First-principles data

TaW3Se7Te [P3m1], molybdenum atom occupying a tungsten lattice site (Mo_W) (site 1 of 3), 8.33% Mo-doped / rVV10 / spin polarisation near the Fermi level: -2.64 % / cell spin magnetic moment: 2.41 μ_B / maximum site-projected spin moment: 0.269 μ_B
YMnPdSi2(100) surface [I-4m2], 4.0-Å-thick slab / optB88-vdW (remark: doubtful) / spin polarisation near the Fermi level: -18.36 %
BaMnRhP2 [I-4m2], neutral barium vacancy (V_Ba), 25 atoms/cell / PBEsol (remark: doubtful) / spin polarisation near the Fermi level: -20.09 % / cell spin magnetic moment: 1.77 μ_B / maximum site-projected spin moment: 0.464 μ_B
CoCu2Al [C2/m], (010) surface, 5.4 Å film / HSE06 (remark: doubtful) / spin polarisation near the Fermi level: -3.80 %